Simulation summary

When NOBr (space group P21/c) is calculated with r2SCAN+rVV10, the energy separation ΔE to the next valence band is 0.02 eV. When Li2CaThCl8 (space group P-1) is calculated with r2SCAN+rVV10, the energy separation ΔE to the next valence band is 0.09 eV. When TlBiCu2Cl6 (space group R-3) is calculated with r2SCAN+rVV10, the energy separation ΔE to the next valence band is 0.00 eV. We ran r2SCAN+rVV10 on AgVBr6 (space group R-3) and found that its energy separation ΔE to the next valence band is 0.00 eV.